Calculated properties

HSE06 (partly with r2SCAN force constants) + T-matrix predicts that a Mn_Si center in beta-silicon nitride (charge state -2, 5 unpaired electrons) (remark: not checked against measurements; the defect's scattering is probably a little low; a charged defect's resonance can depend on the cell's size; leaves out scattering by the defect's spin or reorientation; this method makes the pure crystal's conductivity far too high) has a lowest resonant phonon-scattering frequency (sharp or broad, from the scattering phase shifts) of 4.4 THz. r2SCAN gives an In atom (bonded to 6 O at 2.07 to 2.52 Å) in amorphous oxide with a metal composition of In:Ga:Zn = 1:1:2 (defect-free, melt-quenched sample 8) (remark: such values missed their lab check, which had only other elements; a learned potential made the glass) a quadrupole coupling C_Q of ¹¹⁵In of 339 MHz and a field-gradient asymmetry η of 0.47. rev-vdW-DF2 gives Rh(Me-amd)(CO)2* → Rh(CH3NC(CH3)NCH2)(CO)2* + H* on Rh(111) with 10.2 O nm⁻² preadsorbed (1.57 nm² cell, Me-amd: N,N'-dimethylacetamidinate) (remark: this method missed its lab check on clean surfaces' barriers) an activation barrier from the adsorbed reactant of 0.79 eV. HSE06 on r2SCAN+rVV10 geometries gives (Li, Ti) co-doped layered hexagonal GaN with 2.08% Li and 4.17% Ti on the cation sites, layers held flat (σ = 0, single SQS configuration, Ga45Ti2LiN48) (remark: not checked against measurements) a highest filled level relative to the wurtzite phase's (aligned at the anions) of 0.15 eV and a lowest empty level relative to the wurtzite phase's (aligned at the anions) of 0.00 eV. r2SCAN+rVV10 gives an individual Mn adatom on Ir(111) at +3% (tensile) in-plane biaxial strain (remark: this method missed its lab check on metal adatoms; the program warned about an electronic state) an adsorption energy from the free atom (negative if bound) of -4.162 eV. HSE06 gives a Ca_Y-Hf_Y pair in cubic yttrium oxide (Ia-3) (most stable geometry for each charge state) (remark: not checked against measurements) a relaxation volume (charge +1, Fermi level at the valence band top) of -4.4 Å³ and a relaxation volume (charge +1, Fermi level at the conduction band bottom) of 0.2 Å³. PBE0-D3(BJ)/SMD//B3LYP-D4 gives neutral aqueous hydrolysis of SiF3–OSiH3 (a cluster mimicking SiO2) at the Si–O bond (neat H₂O, associative path, 4 added explicit H₂O) (remark: this method missed its lab check) a Gibbs energy barrier at 25 °C (largest rise from the reactants or any minimum reached first) of 36.6 kJ/mol and a log10 of the Eyring rate per bond in s⁻¹ (25 °C, in pure water) of 6.4. rev-vdW-DF2 predicts that Cl on S's site beside Cl on S's site in the same plane in free-standing monolayer 2H-MoS2 (remark: not checked against measurements) has a binding energy (positive if they attract) (between neutral defects) of 0.28 eV. r2SCAN gives a Re_Ga center in gallium phosphide (charge state 0) a Bader charge of P (mean over 4 atoms 2.3 Å from the defect's centre) of -0.67 e, a Bader charge of Ga (one atom 3.8 Å from the defect's centre) of 0.77 e and a Bader charge of Ga (mean over 11 atoms 3.9 Å from the defect's centre) of 0.78 e. r2SCAN molecular dynamics predicts that one impact of a neutral 15 eV Ar atom on O-covered W(110) (14.2 O nm⁻², added to the bare surface) (incident along the normal, aimed at a point 0.1 Å from the middle of the widest gap between the top atoms, on a line that passes 1.47 Å from O 1.2 Å above the top and 1.59 Å from O 1.2 Å above the top, slab at 0 K, depths below the host's highest atom, negative above it) (remark: one trajectory, not a mean) has a kinetic energy of the slab (at 1.3 fs) of 0.00 eV, a kinetic energy of the slab (at 8.9 fs) of 0.00 eV, a kinetic energy of the slab (at 16.6 fs) of 0.04 eV, a kinetic energy of the slab (at 26.3 fs) of 1.12 eV, a kinetic energy of the slab (at 45.3 fs) of 3.57 eV and a kinetic energy of the slab (at 47.5 fs) of 3.70 eV. r2SCAN+rVV10 predicts that a polar orthorhombic Hf0.5Zr0.5O2(111) thin film (space group Pca2_1) with iridium (111) top and bottom electrodes shorted together (6 cation planes thick, ordered alloy, fcc Ir strained to fit the film, abrupt single-domain model, polarization counted from cubic fluorite, with 1 O removed for each outermost cation at its top interface) (remark: not checked against measurements) has a difference between the polarities in the two interfaces' mean electron barrier (polarized up minus down) of -0.25 eV, an energy difference between the polarities (polarized up minus down) of 0.45 J/m² and a voltage on the top electrode that makes both polarities equally stable (to first order) of -0.73 V. ωB97M-V/SMD//B3LYP-D4 with no outer waters predicts that the aqueous conversion of [Y(NO3)(OH)(H2O)5]⁺ (distorted dodecahedral, singlet, ligand bound by 2 O) to [Y(NO3)(OH)(H2O)4]⁺ (pentagonal bipyramidal, singlet, ligand bound by 2 O) (balanced by liquid water; ligand, in any protonation state: nitrate) (remark: not checked against measurements) has a standard Gibbs energy change at 25 °C of 3.4 kJ/mol. DD-PBE0 gives interstitial O in amorphous In-Ga-Zn-O with an In:Ga:Zn atomic ratio of 2:1:3 (at a site where it rests at charge 0 as a peroxide ion, with O bonded to Zn at 2.01 Å, Ga at 2.13 Å, Zn at 2.39 Å, and O bonded to Zn at 1.98 Å, Zn at 2.09 Å, In at 2.50 Å, Fermi level at the conduction band minimum, against ½O2) (remark: a learned potential made the glass; not checked against measurements, and a related check on crystals missed; one site in one model; includes a lasting rearrangement of the glass) a formation energy (charge -2) of -0.90 eV. r2SCAN predicts that an O atom (bonded to 2 In, 1 Ga and 1 Zn; 2.99 Å from the defect) at an O vacancy with two H 2.2 and 4.7 Å away (charge +2; as one H on metal and a hydroxyl; the missing O was bonded to 2 In, 1 Ga and 1 Zn; the metals nearest to the vacant site are Zn at 2.0 Å, Ga at 2.1 Å, In at 2.5 Å, In at 2.9 Å and Ga at 3.2 Å) in amorphous oxide with a metal composition of In:Ga:Zn = 1:2:1 (remark: such values missed their lab check; a learned potential made the glass) has a quadrupole coupling C_Q of ¹⁷O of 2.15 MHz and a field-gradient asymmetry η of 0.47. LAK on r2SCAN geometries gives ZnO (P63mc) with Bi on 1.39% of the Zn sites (5.9×10²⁰ cm⁻³) (periodic array of neutral dopants, at the undoped r2SCAN lattice, no spin-orbit coupling) (remark: the same calculation in HSE06 missed its lab check) a theoretical change in the band gap on doping (between the host-like band edges) of 0.183 eV. PBEsol in Quantum ESPRESSO on r2SCAN+rVV10 geometries gives a Pca21 Hf0.5Zr0.5O2(001) capacitor with NiO2-terminated LaNiO3(001) electrodes under short-circuit boundary conditions (8 cation planes thick, ordered alloy, cubic perovskite LaNiO3 strained to fit the film, abrupt single-domain model, polarization counted from cubic fluorite) (remark: the same calculation in HSE06 missed its lab check; the electrode is strained by up to 6.2%; an electrode reconstructed; a band edge is near the Fermi level in r2SCAN+rVV10, so carriers may spill into the film) an electron barrier (interface that the polarization points away from) of 3.91 eV, an electron barrier (interface that the polarization points toward) of 3.89 eV, a hole barrier (interface that the polarization points away from) of 0.15 eV and a hole barrier (interface that the polarization points toward) of 0.16 eV.